First-principles data

compound & space group & method & formation energy [eV per atom] \\
\hline
Na$_2$RuNbO$_6$ & Fm$\bar{3}$m & r²SCAN & -2.04 \\